[r2SCAN meta-GGA] A15-type V3Ge: shear modulus = 67 GPa, Young's modulus = 181 GPa
[r2SCAN+rVV10] ScBaSi (space group P4/nmm, No. 129): largest atomic moment = 0.30 μB, magnetisation = 0.10 T, size of the spin polarisation at Fermi level = 14 %, lead of parallel spins over the best other order = 15 meV per magnetic atom
[r2SCAN meta-GGA] ordered Na0.5Li0.5Sr2Co8Al6Si2 (space group P4mm, No. 99): volume = 15.9 Å³ per atom
[r2SCAN meta-GGA] PtRu3Mo6N2 (space group R32, No. 155): net moment = 0.00 μB per atom
[r2SCAN+U] Fe8CuBa7As16O44 (space group Pm, No. 6): bulk modulus = 63 GPa
[r2SCAN meta-GGA] MgPd2Pt5 (space group I4/mmm): bulk modulus = 216 GPa
[r2SCAN meta-GGA] HfSc2O4S (space group R-3m, No. 166): density = 6.04 g/cm³, cohesive energy = 7.06 eV/atom
[r2SCAN meta-GGA] Ni9GeIr4Te25 (space group P3, No. 143): shear modulus = 16 GPa, Young's modulus = 41 GPa
[r2SCAN+rVV10] CrKP (space group P4/nmm, No. 129): volume = 28.3 Å³ per atom
[r2SCAN meta-GGA] Ni14TiSi (space group C2/m, No. 12): net moment = 0.38 μB per atom
[r2SCAN meta-GGA] Hf3BOTe (space group Pmma, No. 51): energy of formation = -1.29 eV per atom
[r2SCAN+rVV10] In5Rh4Li (010) surface (space group Cmmm, No. 65): surface energy = 1.24 J/m²
[r2SCAN meta-GGA] AlGa2Ni3 (11-20) surface (space group P-3m1, No. 164), ISPIN = 1: surface energy = 1.41 J/m²
[r2SCAN meta-GGA] CoOsGe2 (space group P21), (100) surface, slab: large: adsorption energy of N by r2SCAN = 0.35 eV, adsorption energy of O by r2SCAN = 0.13 eV, adsorption energy of N less that of O by r2SCAN = 0.22 eV
[r2SCAN0] reidite-type hafnium silicate: theoretical band gap = 7.94 eV [lab value: HfSiO4 (amorphous): band gap = 6.0 eV]
[r2SCAN meta-GGA] Tb2BaO4 (space group C2/m, No. 12): density = 7.74 g/cm³, energy above competing phases = 25 meV/atom